When the etch step (*NH)SiF3 + H2O(g) → *NH2 + SiF3(OH)(g) (H2O breaking the last Si-N back bond) on SiO2(101) surface in the α-cristobalite phase with a silanol number of 4.9 OH/nm² (single silanols) (1.63 nm² cell) is calculated with HSE06-D3(BJ)//r2SCAN+rVV10 with a CCSD(T) cluster correction (remark: not checked against measurements), the initial-state adsorption energy Ead (negative for binding) is -0.77 eV, the ΔE_rxn with reactants and products at infinite separation is -0.09 eV and the energy of reaction from infinitely separated reactants to surface-bound products prior to desorption is -1.03 eV. When the reaction Mo(N(CH3)2)2* → Mo(N(CH3)2)* + N(CH3)2* on Mo(321) is calculated with RPBE//rev-vdW-DF2, the ETS − EIS, with the adsorbed reactant as initial state is 0.37 eV. When Mn on Si's site in beta-Si3N4 (P63/m) (charge -2, spin 5/2, about Cs symmetry, nucleus: Si with 4 N at 1.64 to 1.75 Å, 3.1 Å from the atom with the most spin) is calculated with PBEsol on HSE06 geometries, the spin-up minus spin-down electron count in the atom's Voronoi cell is 0.018 electrons. When Cu on Zr's site in monoclinic ZrO2 (P21/c) (in its lowest form at each charge) is calculated with DD-r2SCAN (remark: not checked against measurements), the relaxation volume in charge state -3 with the Fermi level at the valence band maximum is 9.0 Å³, the relaxation volume at charge -3, Fermi level at the bottom of the conduction band is 8.1 Å³, the dE_f/dε_∥ ((001) biaxial strain, tension positive, charge state -3, EF = E_VBM) is -211 meV/% and the strain sensitivity of the charged-state formation energy at the VBM, q = -3, uniaxial tensile stress along [100], signed per unit tensile strain is -151 meV/%. When the reaction Si-O + H2O → Si-OH + H-O of one molecule with one Si-O bond in MgSiO3 glass (at one 1.6 Å bond picked for a low transition state, with the attacked Si bonded to 4 O, and the leaving O to 1 Si and 3 Mg at angles of 116°, 118° and 139° to the bond) is calculated with PBE0-D3(BJ) on r2SCAN+rVV10 geometries (remark: a learned potential made the glass), the theoretical zone-center band gap of the bare supercell before adding the molecule is 5.81 eV and the theoretical zone-centre energy gap of the cell before the neighbouring molecule reacts is 6.23 eV. When a Zn atom (bonded to 3 O and 1 H; to 3 O without the defect; 1.69 Å from the defect) at an O vacancy holding one H (charge -1; as H on metal; the missing O was bonded to 2 Ga and 1 Zn; nearest metals Zn at 1.7 Å, Ga at 1.7 Å, Ga at 2.9 Å, Ga at 3.5 Å and In at 3.8 Å) in low-density non-crystalline InGaZnO4 (mass density 4.75 g/cm³) is calculated with LAK on r2SCAN geometries (remark: such values missed their lab check; a learned potential made the glass; metals trap two of the electrons, and in HSE06 such forms are almost never as stable as charge +1), the ⁶⁷Zn NQCC (C_Q) is -22.6 MHz. We ran r2SCAN + a wind-force scattering model on the W solute–vacancy exchange jump into a neighboring Ru site of Ru (P6_3/mmc, #194) (2.7 Å jump with fractional vector 1, 1, 0) (remark: this method missed its lab check; its sign is often wrong in transition metals) and found that its K (= Z*w·ρ, j ∥ jump direction, negative along the electron flow) is 151 μΩ·cm. We ran ωB97M-V//ωB97X-D3(BJ) on the gas-phase dissociative ionization e⁻ + CNMe → CN⁺ + CH3 + 2 e⁻ (parent molecule: methyl isocyanide) and found that its thermochemical threshold Eth(0 K) is 18.40 eV. When Ti on Al's site in zinc-blende AlAs (F-43m) (charge +1, no free-carrier scattering, 1e20 defects/cm³) is calculated with r2SCAN + T-matrix and Boltzmann transport (remark: this method missed its lab check on dopants that give free carriers; the defect's scattering is probably a little low), the mean defect-induced phonon scattering rate at 0.5 THz is 0.026 ns⁻¹, the mean defect-induced phonon scattering rate at 1 THz is 0.47 ns⁻¹, the mean defect-induced phonon scattering rate at 1.5 THz is 2.9 ns⁻¹, the mean defect-induced phonon scattering rate at 2 THz is 13 ns⁻¹, the mean defect-induced phonon scattering rate at 3 THz is 58 ns⁻¹ and the mean defect-induced phonon scattering rate at 4 THz is 50 ns⁻¹. We ran r2SCAN with HSE06 band edges on a nitrogen interstitial defect in Pb2ZrTiO6 (R3m, #160) (remark: a lower state may be missing; a further charge may be stable) and found that its most positive thermodynamically stable charge state is 3 e. When wurtzite AlN with Li on 4.17% of the cation sites and Ti on 8.33% of the cation sites (stress-free, one quasi-random Al42Ti4Li2N48 cell) is calculated with HSE06 (remark: the same calculation in r2SCAN+rVV10 missed its lab check), the electromechanical coupling coefficient k_t² is 8.3 %. We ran PBEsol on r2SCAN+rVV10 geometries on a substrate-free HfO2 film 8 cation layers thick, cut parallel to the (100) plane of the tetragonal P42/nmc crystal (indexed on a 3.6 × 3.6 × 5.2 Å cell, with 2 × (O replaced by 2 F) on each face per 37 Å² cell) (remark: not checked against measurements; it may have no barrier to the lower form; rough, as the bare film leaves this phase; only metastable) and found that its ΔE per O → 2 F exchange vs. the bare slab (HF in, H2O out, negative if favorable) is -1.831 eV.